Crystal & Symmetry & Case & Method & Remark & Result \\
\hline
Al3Fe4Si(110) & P4/mmm & slab thickness = 4.0 Å & PBEsol+SOC & - & DOS near EF (about ±0.2 eV) 1.003 states/eV per atom; maximum local spin moment 1.964 μ_B; magnitude of the largest atomic orbital magnetic moment 0.063 μ_B \\
InPd6Zr & P4/mmm & Hf atom occupying a Zr lattice site, on 1 of 4 sublattice sites & GGA-PBEsol & - & energy of substitution -0.20 eV \\
NiPtCoSi3(11-20) & R3m & slab thickness = 7.4 Å & BLYP & doubtful: the cells may differ in a second way, such as a distortion that only some of them made, so their differences needn't come from the stated change & WF 4.53 eV \\
AgLa3Mg2 & P4/mmm & - & GGA-PBEsol & - & DOS near EF (about ±0.4 eV) 1.024 states/eV per atom \\
AgPdPtMg & Pmmm & neutral missing Pt atom, 32-atom supercell & r2SCAN-L & - & DOS near EF (about ±0.4 eV) 0.370 states/eV per atom \\
MgZr6Bi2 & P-62m & - & LDA & - & DOS near EF (about ±0.2 eV) 0.733 states/eV per atom \\
Ga2MnMg6(10-10) & P-62m & slab thickness = 13.9 Å & MS1 & not the ground state & WF 3.79 eV \\
Ga6CuPd5(010) & Cmmm & slab thickness = 13.0 Å & HSE & - & calculated band-gap energy 0.00 eV \\
PtMo5Nb6 & Immm & - & PET-OMat-S (machine-learned potential) & without LO-TO splitting & ω_max(Γ) 242 cm⁻¹ \\
ZnNiCaSr(11-20) & R3m & slab thickness = 8.3 Å & MS0 & doubtful & DOS near EF (about ±0.2 eV) 0.541 states/eV per atom \\
In3MnBa & Pm-3m & - & r2SCAN+rVV10 & - & DOS near EF (about ±0.4 eV) 0.470 states/eV per atom; spin polarisation near the Fermi level 18.99 %; maximum local spin moment 2.678 μ_B \\
MoTa2Zr2C5 & C2/m & neutral missing Zr atom, 30-atom supercell, elemental reference states & optB88-vdW & doubtful: it includes the strain energy of another functional's geometry & energy of formation 5.43 eV \\
AlB2-type TaB2 & P6/mmm & vanadium atom occupying a Ta lattice site, on 1 of 8 sublattice sites & LDA & - & DOS near EF (about ±0.4 eV) 0.327 states/eV per atom \\
Bi3Ga3Y10 & P-62m & neutral Ar in an interstitial position, 32-atom supercell & r²SCAN & - & DOS near EF (about ±0.4 eV) 0.650 states/eV per atom \\
Ca4YIn5 & P4/mmm & - & LDA & - & DOS near EF (about ±0.2 eV) 0.495 states/eV per atom \\
Cr3V5(110) & P4/mmm & slab thickness = 4.1 Å & r²SCAN & - & WF 4.73 eV \\